First-principles data

According to HISS, F interstitial in amorphous In₂O₃ (site of a twofold-coordinated fluoride anion at charge -1, F–In distances of 2.15 and 2.17 Å, Fermi energy at the conduction band edge, with respect to ½F₂) (remark: a learned potential made the glass; not checked against measurements; one site in one model) has a formation energy in charge state -1 of -3.21 eV.

According to HSE06 (relaxed in HSE06), interstitial O in a non-crystalline In-Ga-Zn mixed oxide (In:Ga:Zn = 5:1:6 by moles of metal) (at a site where it rests at charge 0 as a peroxide ion, with O bonded to In at 2.20 Å, In at 2.28 Å, In at 2.55 Å, and O bonded to In at 2.23 Å, In at 2.28 Å, Zn at 2.40 Å, Fermi level at the conduction band minimum, against ½O2) (remark: a learned potential made the glass; not checked against measurements, and a related check on crystals missed; one site in one model; includes a lasting rearrangement of the glass) has a formation energy in charge state -2 of -0.68 eV.

According to HISS, F_O in amorphous In-Ga-Zn-O (In:Ga:Zn = 2:3:1) (at an O site originally bonded to Ga at 1.86 Å, In at 2.05 Å, Ga at 2.23 Å, Fermi level at the conduction band minimum, against ½F2 and ½O2) (remark: a learned potential made the glass; not checked against measurements; one site in one model; may include the glass's own relaxation) has a formation energy in charge state +1 of -0.05 eV and a formation energy in charge state -1 of -0.51 eV.

According to r²SCAN+rVV10//rev-vdW-DF2, SiIN(C(CH3)(NCH3))(CH3) adsorbed on Ni-terminated δ-Ni2Si(100) (axes b < a < c) (remark: the same calculation in rev-vdW-DF2 missed its lab check; an adsorbate has partly split) has an E_f vs. CH₄(g), NH₃(g), SiH₄(g), HI(g) and H₂(g) of 0.94 eV.

According to r²SCAN+rVV10//rev-vdW-DF2, Mo(CO)₂* on tetragonal MoSi₂(110) (Mo/Si termination) (remark: the same calculation in rev-vdW-DF2 missed its lab check) has an E_f (vs. Mo(s), CH₄(g), H₂O(g), H₂(g)) of 3.44 eV.

According to HSE, self-trapped holes (a peroxide at charge +2) in amorphous In-Zn oxide (In:Zn = 1:3) (on atoms within a few Å of an O site at the top of the valence band, originally bonded to Zn at 1.91 Å, Zn at 1.93 Å, Zn at 1.97 Å, Zn at 2.18 Å, Fermi level at the conduction band minimum, against the perfect film) (remark: a learned potential made the glass; not checked against measurements, and a related check on crystals missed; one site in one model) has a formation energy in charge state +2 of 2.28 eV.

At the HSE06 (relaxed in HSE06) level, the fluorine-on-oxygen substitutional defect in InGaZnO₄ (amorphous, low density, 4.75 g/cm³) (O site originally coordinated by two Ga (1.84, 2.02 Å), In (2.25 Å) and Zn (2.35 Å), EF at the CBM, referenced to ½F₂ and ½O₂) (remark: a learned potential made the glass; not checked against measurements; one site in one model; includes a lasting rearrangement of the glass) shows a formation energy in charge state -1 of 0.24 eV.

According to r²SCAN+rVV10//rev-vdW-DF2, CH₃C(CH₃)N on Cu(111) (remark: the same calculation in rev-vdW-DF2 missed its lab check) has a formation energy referenced to gas-phase CH₄, NH₃ and H₂ of 2.69 eV.

At the rev-vdW-DF2 level, the H adatom on CH₂CHCH₂-precovered, Si-terminated CoSi₂(111) (6.3 CH₂CHCH₂ per nm²) (in-plane cell area 1.12 nm²) (remark: this method missed its lab check on clean surfaces; the surface itself rearranges; the search may have missed a lower arrangement of the layer) shows a ΔE_form, H₂(g) reference of -0.19 eV and a coverage-induced change in adsorption energy from the clean surface (positive if weaker) of 0.16 eV.

At the HSE06 (relaxed in HSE06) level, F interstitial in amorphous Ga₂O₃ (site of a threefold-coordinated fluoride anion at charge -1, F–Ga distances of 2.03, 2.06 and 2.29 Å, Fermi energy at the conduction band edge, with respect to ½F₂) (remark: a learned potential made the glass; not checked against measurements; one site in one model) shows a formation energy in charge state -1 of -3.75 eV.

At the HISS level, C interstitial near SiO₂ on polar-face 4H-SiC (1.0 Å into the amorphous SiO2 from interface 1, the Si face, (0001), of 4H-SiC against SiO2, bonded to 1 H + 1 O + 1 Si at charge +2, bonded to 1 O + 3 Si at charge -2, Fermi level at the VBM of 4H-SiC, against graphite) (remark: one site in one model; not checked against measurements) shows a defect formation energy in charge state -2 of 12.16 eV.

According to RPBE//rev-vdW-DF2, Ru(PF3)2 adsorbed on Ru/Si-terminated CsCl-type RuSi(110) (remark: the same calculation in rev-vdW-DF2 missed its lab check) has an E_f (vs. Ru(s), HF(g), PH₃(g), H₂(g)) of -2.79 eV.